Simulation summary

r2SCAN+U gives tetragonal MoO₄Zn (space group I4̄) a volumetric mass density of 2.50 g cm⁻³ and an energy relative to competing phases of 47 meV atom⁻¹. In the lab, MoO4Zn (P-1) shows a density of 4.34 g/cm³.
r2SCAN+rVV10 predicts that hexagonal Cs₂PtSn₃ (space group P6̄2m) has a volumetric mass density of 5.78 g cm⁻³, an energy relative to competing phases of 147 meV atom⁻¹, a crystal binding energy relative to isolated atoms of 3.37 eV/atom and a total DOS at the Fermi energy of 0.41 per eV per atom.
r2SCAN gives hexagonal B₃Ru₂ (space group P6₃/mmc) a volumetric mass density of 8.34 g cm⁻³, an energy relative to competing phases of -27 meV atom⁻¹, a crystal binding energy relative to isolated atoms of 6.59 eV/atom and a total DOS at the Fermi energy of 0.19 per eV per atom. When it is measured, the density is 8.32 g/cm³ (hexagonal, theoretical density from lattice).
r2SCAN gives orthorhombic ordered MgW₀.₅Mo₀.₅N₂ (space group Pmmn) a volumetric mass density of 8.25 g cm⁻³, an energy relative to competing phases of -4 meV atom⁻¹ and a crystal binding energy relative to isolated atoms of 5.60 eV/atom.
r2SCAN predicts that Mg4CdS5 (space group I4/m) has a volumetric mass density of 3.37 g cm⁻³, an energy relative to competing phases of 30 meV atom⁻¹ and a crystal binding energy relative to isolated atoms of 3.74 eV/atom.
r2SCAN+rVV10 predicts that tetragonal Hg₂ITl (space group I4/mmm) has a volumetric mass density of 9.08 g cm⁻³, an energy relative to competing phases of 110 meV atom⁻¹, a crystal binding energy relative to isolated atoms of 1.55 eV/atom and a total DOS at the Fermi energy of 0.03 per eV per atom.
r2SCAN+U gives Co5O6(OH)4 (space group Pnma) a volumetric mass density of 5.33 g cm⁻³.
r2SCAN predicts that tetragonal O₆OsTi₂ (space group P4̄2₁m) has a volumetric mass density of 6.67 g cm⁻³, an energy relative to competing phases of 26 meV atom⁻¹ and a crystal binding energy relative to isolated atoms of 6.38 eV/atom.
r2SCAN predicts that tetragonal N₂NbTi (space group P4/nmm) has a volumetric mass density of 6.91 g cm⁻³, an energy relative to competing phases of 117 meV atom⁻¹, a crystal binding energy relative to isolated atoms of 6.70 eV/atom and a total DOS at the Fermi energy of 0.43 per eV per atom.
r2SCAN gives rhombohedral Ba₂HgO₃ (space group R3̄m) a volumetric mass density of 6.37 g cm⁻³, an energy relative to competing phases of 8 meV atom⁻¹ and a crystal binding energy relative to isolated atoms of 4.26 eV/atom.
r2SCAN predicts that Ba3Sc2O5F2 (space group I4/mmm) has a volumetric mass density of 5.39 g cm⁻³, an energy relative to competing phases of -14 meV atom⁻¹ and a crystal binding energy relative to isolated atoms of 6.17 eV/atom.
r2SCAN predicts that Ti9Nb9Zn17Ga37 (space group Immm) has a volumetric mass density of 7.56 g cm⁻³, an energy relative to competing phases of 49 meV atom⁻¹, a crystal binding energy relative to isolated atoms of 3.52 eV/atom and a total DOS at the Fermi energy of 0.40 per eV per atom.
r2SCAN+rVV10 gives orthorhombic Mg₂Te₃Zn (space group Pnnm) a volumetric mass density of 4.30 g cm⁻³, an energy relative to competing phases of 32 meV atom⁻¹ and a crystal binding energy relative to isolated atoms of 2.97 eV/atom.
r2SCAN gives orthorhombic La₄MgSi₄ (space group Pnma) a volumetric mass density of 4.91 g cm⁻³, an energy relative to competing phases of 197 meV atom⁻¹, a crystal binding energy relative to isolated atoms of 4.58 eV/atom and a total DOS at the Fermi energy of 0.52 per eV per atom.
PBEsol predicts that monoclinic CuIn₅Rh₆ (space group C2/m) has a volumetric mass density of 11.13 g cm⁻³, an energy relative to competing phases of -6 meV atom⁻¹ and a total DOS at the Fermi energy of 0.20 per eV per atom.
r2SCAN predicts that tetragonal Ge₂W₅ (space group I4/mmm) has a volumetric mass density of 16.32 g cm⁻³, a crystal binding energy relative to isolated atoms of 6.73 eV/atom and a total DOS at the Fermi energy of 0.329 per eV per atom.